Calculated properties

Calculations on C2 P1 S1 Ta4 in P-6m2 with HSEsol yield a DOS near EF (about ±0.2 eV) of 0.280 states/eV per atom.
With rev-vdW-DF2, we obtain for Nb2W2C3 in R3m a DOS near EF (about ±0.2 eV) of 0.439 states/eV per atom.
Calculations on Nb1 Pt1 Se4 in P2/m with vdW-DF-cx yield a DOS near EF (about ±0.2 eV) of 0.607 states/eV per atom.
Calculations on TiNiAg in I4mm with HSE06 yield a DOS near EF (about ±0.2 eV) of 0.270 states/eV per atom, a mean Fermi velocity ⟨vF⟩ of 5.662 10⁵ m/s, a VRH shear modulus G of 60.82 GPa, a Young's modulus E in the Hill approximation of 160.2 GPa, a C11 of 206.1 GPa and a C12 of 153.5 GPa.
Calculations on C49 titanium disilicide in Cmcm (under biaxial strain of +1% in the (100) plane) with OFR2 yield a DOS near EF (about ±0.2 eV) of 0.261 states/eV per atom, a strain energy of 2.040 meV/atom and a mean in-plane normal stress in the tension-positive convention of 2.548 GPa.
With PBEsol, we obtain for Al1 Ta1 Ti2 in Fm-3m a DOS near EF (about ±0.2 eV) of 1.029 states/eV per atom, a mean Fermi velocity ⟨vF⟩ of 3.099 10⁵ m/s, a VRH shear modulus G of 56.37 GPa, a Young's modulus E in the Hill approximation of 149.6 GPa, a C11 of 188.0 GPa and a C12 of 122.7 GPa.
Calculations on Ag2 Al2 Mg1 in C2/m (under biaxial strain of +3.6% in the (001) plane) with TASK yield a DOS near EF (about ±0.2 eV) of 0.210 states/eV per atom.
With vdW-DF-cx, we obtain for Ag1 In1 Sn1 Ti1 in Pmmm a DOS near EF (about ±0.2 eV) of 0.510 states/eV per atom and a mean Fermi velocity ⟨vF⟩ of 4.376 10⁵ m/s.
With WC, we obtain for Mn1 Nb2 in I4/mcm a DOS near EF (about ±0.2 eV) of 1.318 states/eV per atom, an electron spin polarization in an energy window around EF of -0.29 % and a maximum spin magnetic moment on a single atom of 0.951 Bohr magnetons.
Calculations on Ti4CN2 in I-4m2 with HSEsol yield a DOS near EF (about ±0.2 eV) of 0.498 states/eV per atom.
With HSE06, we obtain for Al1 Co2 Cu1 in Fm-3m a DOS near EF (about ±0.2 eV) of 0.300 states/eV per atom, an electron spin polarization in an energy window around EF of -21.29 % and a maximum spin magnetic moment on a single atom of 1.882 Bohr magnetons.
With HSE06, we obtain for Ir5 Ta1 in Cmmm (under biaxial strain of -0.75% in the (001) plane) a DOS near EF (about ±0.2 eV) of 0.384 states/eV per atom, a strain energy of 3.466 meV/atom and a mean in-plane normal stress in the tension-positive convention of -5.245 GPa.